Computed values

With HSE06 hybrid DFT, we obtain for the complex formed by B on a lattice site and C in an interstitial position in diamond cubic Si [Fd-3m] (charge 0, spin 1/2, about C2v symmetry, nucleus: Si with 1 B at 2.04 Å and 3 Si at 2.34 to 2.39 Å, 2.97 Å from the atom with the most spin, mean of 2 alike) (remark: the isotropic part lacks core polarization) an A_iso(²⁹Si) of -124 MHz and an A_dip(²⁹Si) (A∥ = A_iso + 2A_dip) of -8.08 MHz.